{"formula": "Ca5Ag2Bi", "sg": "I4/mcm", "xc": "r2SCAN", "ΔE_f [eV/atom]": -0.49}
{"formula": "tetragonal Ta2O5", "sg": "I4/m, tetragonal", "xc": "r2SCAN", "ΔE_f [eV/atom]": -3.06, "experiment": "Ta2O5 (phase not stated): formation enthalpy -2090 kJ/mol, or -3.09 eV/atom (298 K)"}
{"formula": "trigonal Co7Sc4Ge", "sg": "P-3m1, trigonal", "xc": "r2SCAN", "ΔE_f [eV/atom]": -0.36}
{"formula": "orthorhombic GaCsSb2", "sg": "Cmme, orthorhombic", "xc": "r2SCAN+rVV10", "ΔE_f [eV/atom]": -0.41}
{"formula": "triclinic Al9Mg7Sr3CsN16", "sg": "P1, triclinic", "xc": "r2SCAN", "ΔE_f [eV/atom]": -1.24}
{"formula": "cubic PtNi4Hf", "sg": "F-43m, cubic", "xc": "r2SCAN", "ΔE_f [eV/atom]": -0.52}
{"formula": "orthorhombic Sb2SiO5", "sg": "Cmc21, orthorhombic", "xc": "HSEsol", "ΔE_f [eV/atom]": -1.89}
{"formula": "Li6Ba8Mg2NF23", "sg": "I4/mmm", "xc": "r2SCAN", "ΔE_f [eV/atom]": -3.65}
{"formula": "monoclinic TaSc3C3", "sg": "C2/m, monoclinic", "xc": "r2SCAN+rVV10", "ΔE_f [eV/atom]": -0.74}
{"formula": "rhombohedral AlKTe2", "sg": "R3, rhombohedral", "xc": "r2SCAN+rVV10", "ΔE_f [eV/atom]": -0.81}
{"formula": "Ta29AsN50", "sg": "Cm", "xc": "r2SCAN", "ΔE_f [eV/atom]": -1.18}
{"formula": "orthorhombic Bi2PtBa6", "sg": "Immm, orthorhombic", "xc": "r2SCAN+rVV10", "ΔE_f [eV/atom]": -0.80}
{"formula": "orthorhombic Rh3MgGe2", "sg": "Pnma, orthorhombic", "xc": "r2SCAN", "ΔE_f [eV/atom]": -0.58}
{"formula": "tetragonal AlGaIr2Ba", "sg": "P4/nmm, tetragonal", "xc": "r2SCAN+rVV10", "ΔE_f [eV/atom]": -0.69}
{"formula": "rhombohedral Be6Zn7TlPS13", "sg": "R3, rhombohedral", "xc": "r2SCANh", "ΔE_f [eV/atom]": -0.93}
{"formula": "monoclinic OsTh3Y4Ge2Si10", "sg": "Pm, monoclinic", "xc": "r2SCAN", "ΔE_f [eV/atom]": -0.70}